Calculated properties

Calculations on the gas-phase conversion of Ga(C2H5)(NH2)2 to Ga(NH2)3 via protonolysis by NH3 with release of C2H6 with ωB97X-D3(BJ) yield an entropy of reaction at 298 K and 1 bar of 3.0 J/(mol K) and a ΣZPE(products) − ΣZPE(reactants) of 1.7 kJ mol⁻¹.
Calculations on V_O in a-In-Ga-Sn-O (In:Ga:Sn = 4:1:1) with HISS (remark: a learned potential made the glass; not checked against measurements) yield a σ_sites of the minimum single-hop vacancy hopping barrier, q = +2 of 0.58 eV.
With RPBE//rev-vdW-DF2, we obtain for the reaction Rh(acac)(cod)* → Rh(CH3C(O)CHC(CH2)O)(cod)* + H* on Rh(211) precovered with 5.6 CH3 per nm² (1.78 nm² cell, acac: acetylacetonate, cod: 1,5-cyclooctadiene) (remark: the clean surface was searched harder than the layer; it binds differently on the clean surface) a transition-state energy relative to that on the clean surface, both referenced to the gas phase of 3.79 eV.
Calculations on Ni on the Ti site (Ni_Ti) in antiferrodistortive strontium titanium oxide (charge -1, spin 1/2, about C1 symmetry, nucleus: O with 1 Ni at 1.92 Å, 1 Ti at 1.92 Å and 4 Sr at 2.66 to 2.79 Å, 1.92 Å from the atom with the most spin) with r2SCAN on HSE06 geometries (remark: some of the distortion may be the host's own; in a test radical the isotropic part was over 25% off the all-electron value) yield a Fermi contact hyperfine coupling a_iso of ¹⁷O of -11.2 MHz and an anisotropic part b of the ¹⁷O hyperfine interaction (A∥ = a_iso + 2b) of 1.72 MHz.
Calculations on gaseous ZnEtBr (name: bromo(ethyl)zinc) with binary-encounter-Bethe (BEB) theory on G0W0 levels//ωB97X-D3(BJ) (remark: not checked against measurements) yield a total ionization cross section at an incident electron energy of 100 eV of 12.8 Å², a total ionization cross section at an incident electron energy of 200 eV of 10.4 Å², a total ionization cross section at an incident electron energy of 500 eV of 6.33 Å² and a total ionization cross section at an incident electron energy of 1000 eV of 3.95 Å².
Calculations on a surface N atom (bonded to 3 Al, and to C of the adsorbate; 0.1 Å above the adsorbate-free surface's top heavy atom; one of 2 alike) beside reacted dicobalt hexacarbonyl tert-butylacetylene (rearranged) on bare AlN(10-10) surface (adsorbed at an areal density of 0.59/nm²) with PBEsol ΔSCF on r2SCAN+rVV10 geometries (remark: its lab check passed, but had no case like this; other products may be lower) yield a binding energy E_b of the nitrogen 1s level with respect to the vacuum level of the surface without adsorbates (calibrated to one measured line) of 403.18 eV and an E_B(N 1s) − E_B(substrate N 1s) of 1.82 eV.
Calculations on the reaction Al(CH3CH(CH2)CH3)2(EtCp)* → Al(CH3CH(CH2)CH3)2* + (EtCp)* on Al-terminated Ni2Al3(10-11) with RPBE//rev-vdW-DF2 (remark: this method puts whole depositions too far uphill; an adsorbate's ring lies on the surface, and has nearly left its metal) yield a reaction energy for separately adsorbed reactants and products of -0.77 eV.
Calculations on amorphous Co50Mo50 (a-Co50Mo50) (melt-quenched, spin-polarised run started ferromagnetic) with r2SCAN on PBEsol geometries (remark: this functional tends to overestimate metals' moments; a learned potential made the glass) yield a mean absolute magnetic moment per atom of 0.57 μB and a largest local magnetic moment magnitude of 1.70 μB.
With DFT-r2SCAN, we obtain for an excess boron atom in a-Ti42Si8N50 (in one cell, at the highest saddle of the easiest endless path, with nearby atoms N 1.50, N 1.55, Ti 2.24, Ti 2.44, Ti 2.44, Ti 2.46, Ti 2.83 Å away) (remark: a learned potential made the glass; no mode is imaginary here, as the unstable one also moves the host) a lowest of the three B vibrational frequencies with host atoms fixed of 211 1/cm, a middle of the three B normal-mode frequencies in a rigid host of 602 1/cm and a B vib. freq. (highest of 3, fixed host) of 840 1/cm.
Calculations on Sn on In's site next to a vacancy of P in zinc-blende InP [F-43m] (in its lowest form at each charge) with DFT-r2SCAN yield a (+2/0) level relative to the valence band maximum of 0.50 eV, a ∂(ε(+2/0) − E_VBM)/∂P of -65 meV/GPa and a rate of change with pressure of E_C − E_T for the (+2/0) level of 150 meV/GPa.
Calculations on an O vacancy with 2 N in place of 2 O beside it near the interface of amorphous SiO2 on β-Ga2O3(-201) (β-Ga2O3, 1.0 Å from interface 1) with TASK (remark: one site in one model; a metastable level in HSE06; the same calculation in HSE06 missed its lab check) yield a (-1/-2) trap energy level above the β-Ga2O3 valence band (E_T − E_V) of 3.23 eV.
With r2SCAN with a full core hole, we obtain for an O atom (neighbours Ga at 1.89 Å (which has 4 O), In at 2.06 Å (4 O), In at 2.22 Å (6 O)) in a-InGaZnO4 at a low density of 5.24 g/cm³ (melt-quench model no. 1, without defects, 1 eV smearing, energy calibration from the experimental ZnO peak position) (remark: such values missed their lab check; a learned potential made the glass) a rising-edge energy at 0.25 Mb in the O K-edge absorption spectrum of 531.22 eV, an E_centroid (O K-edge XAS, 528–548 eV) of 538.43 eV, an O K-edge NEXAFS peak position (1st of 3) of 533.6 eV, an O K-edge NEXAFS peak energy (2nd peak out of 3) of 538.1 eV and a photon energy at the 3rd of 3 O K-edge absorption maxima of 540.8 eV.
Calculations on a Si vacancy near the interface of SiO2 on the polar faces of 4H-SiC (model 3) (3.2 Å into the 4H-SiC from interface 1, the Si face, (0001), of 4H-SiC against SiO2, at a site bonded to 4 C) with DFT-HSE06 (remark: one site in one model; a metastable level; the defect moves or rebonds away from this site; this method missed its lab check) yield a position of the +1/-1 charge transition level relative to the valence-band maximum of 4H-SiC of 1.82 eV.
Calculations on Pd at the Σ9 symmetric tilt grain boundary with [1-10] tilt axis and (114) habit plane in fcc Cu (one impurity atom per 1.08 nm²) with RPBE (remark: only its sign in r2SCAN was checked against measurements) yield an effect of solute on work of separation, per solute atom, Rice-Wang (positive = cohesion-enhancing, negative = embrittling), ground-state solute site on either fracture surface of 0.07 eV.
Calculations on a Cl atom (in Cl3HOW; bonded to W; one of 3 alike) of the adsorbed product of the step O-WCl4* + H2O → O-WCl3(OH)* + HCl (earlier: WCl5 binds at O-H and loses Cl as HCl) on (0001)-oriented α-Al2O3 with its surface hydroxylated to 15.3 bridging OH per nm² (adsorbed at an areal density of 0.73/nm²) with r2SCAN ΔSCF on r2SCAN+rVV10 geometries (remark: not checked against measurements; the product may have lower forms) yield a chemical shift ΔE_b of the chlorine 2p3/2 binding energy relative to chlorine bonded to hydrogen in HCl vapour of -5.25 eV, an initial-state contribution to the chlorine 2p3/2 chemical shift from chlorine bonded to hydrogen in HCl vapour of -2.57 eV and a final-state term of ΔBE(Cl 2p3/2) vs. gas-phase HCl (reference Cl bonded to H) of -2.68 eV.
With r2SCAN+rVV10, we obtain for 4-hydroxypent-3-en-2-one (acetylacetone enol) adsorbed on the bare GaP (110) facet (0.80 intact molecules per nm²) (remark: this method missed its lab check) an E_ad (negative values indicate attraction to the surface) of -1.16 eV.